DFT results

r²SCAN + spin-orbit coupling gives p-type transport in BaGa2SiS6 (space group P1) a Seebeck coefficient at 300 K (doping 1e+18 per cm³) of 701 μV/K, a Seebeck coefficient at 300 K (doping 1e+19 per cm³) of 503 μV/K, a Seebeck coefficient at 300 K (doping 1e+20 per cm³) of 308 μV/K and a Seebeck coefficient at 300 K (doping 1e+21 per cm³) of 126 μV/K.